Calculated properties

amorphous InGaZnO4 of low density (5.53 g/cm³), Ga atom (bonded to 4 O; 3.66 Å from the defect) (the higher in shift of 2 such) at an O vacancy holding one H (charge +1; as H on metal; the missing O was bonded to 3 Ga and 1 Zn; nearest metals Ga at 2.1 Å, Zn at 2.2 Å, Ga at 2.4 Å, Ga at 2.5 Å and Ga at 3.1 Å) / r2SCAN (remark: not checked against measurements; a learned potential made the glass; the structure isn't a minimum in HSE06; without the cell's charged background, about 0.2 eV higher per unit of positive charge; with the core hole its sign may differ) / Ga 1s binding energy shift without final-state effects, relative to the Ga average in the defect-free film -0.02 eV / initial-state Ga 1s core-level shift (CLS) from the same atom's binding energy in the pristine structure 0.20 eV